tetragonal ZrNi5As (space group P4/mmm), keeping the ZrPd5As lattice
functional: r²SCAN+rVV10
average DOS within approximately ±0.2 eV of the Fermi level: 0.578 states/eV per atom

hexagonal Pt2Si3 (space group P63/mmc)
functional: hybrid DFT (HSE06)
average DOS within approximately ±0.2 eV of the Fermi level: 0.215 states/eV per atom

triclinic CuC2N2Te2 (space group P-1)
functional: HSE06+D3(BJ)
average DOS within approximately ±0.2 eV of the Fermi level: 0.075 states/eV per atom
isotropic shear modulus μ (Hill approximation): 10.99 GPa
Young's modulus E in the Hill approximation: 28.79 GPa
ν_H: 0.309

orthorhombic ZrNbWPd (space group Immm), +1% [010] uniaxial strain
functional: DFT-PBEsol
average DOS within approximately ±0.2 eV of the Fermi level: 0.790 states/eV per atom
strain energy per atom: 0.923 meV atom⁻¹
stress along the uniaxial loading direction (positive for tension): 1.624 GPa

tetragonal Ru2Al3 (space group I4/mmm), -1% [100] uniaxial strain
functional: DFT (LDA)
average DOS within approximately ±0.2 eV of the Fermi level: 0.281 states/eV per atom
strain energy per atom: 1.228 meV atom⁻¹
stress along the uniaxial loading direction (positive for tension): -2.868 GPa

tetragonal BaCo2Si2 (space group I4/mmm)
functional: hybrid DFT (HSE06)
average DOS within approximately ±0.2 eV of the Fermi level: 0.198 states/eV per atom

tetragonal RbNaGa2Si2 (space group P4mm), keeping the RbNaAl2Si2 lattice
functional: hybrid DFT (HSE06)
remark: doubtful
average DOS within approximately ±0.2 eV of the Fermi level: 0.075 states/eV per atom

tetragonal Ru2CuAl (space group P4/mmm)
functional: DFT (LDA)
average DOS within approximately ±0.2 eV of the Fermi level: 0.796 states/eV per atom
average v_F: 3.961 10⁵ m/s
isotropic shear modulus μ (Hill approximation): 111.6 GPa
Young's modulus E in the Hill approximation: 291.0 GPa
single-crystal elastic constant C11: 448.4 GPa
single-crystal elastic constant C12: 83.20 GPa